Calculated properties

PBEsol predicts that Hf substituting for Mo in tetragonal molybdenum disilicide (space group I4/mmm) (remark: not checked against measurements) has a formation energy relative to the most stable Hf site in the extreme Mo-rich limit, where a native defect has zero formation energy of 2.93 eV, a formation energy relative to the most stable Hf site in the extreme Si-rich limit, where a native defect has zero formation energy of 0.00 eV and a formation energy relative to the most stable Hf site, at the midpoint of the chemical potential range of 0.00 eV.